Simulation summary

crystal, symmetry, functional, B0 [GPa]
ordered CoSb1.5As1.5, "R-3, No. 148", r2SCAN+rVV10, 110
CaRh(OH)Te2, "R3m, No. 160", r2SCAN+rVV10, 55